{"formula": "the reaction HCN* → CH* + N* on Ru(10-11)", "xc": "r2SCAN+rVV10//rev-vdW-DF2", "remark": "the same calculation in rev-vdW-DF2 missed its lab check", "activation barrier relative to the adsorbed reactant [eV]": 0.82, "Ea,app (from the gas-phase reactant) [eV]": -1.84}
{"formula": "reaction SiCl3I⁺(g) → SiCl3(g) + I⁺(g)", "xc": "ωB97M-V//ωB97X-D3(BJ)", "remark": "not checked against measurements", "dissociation energy D_0 [eV]": 3.69}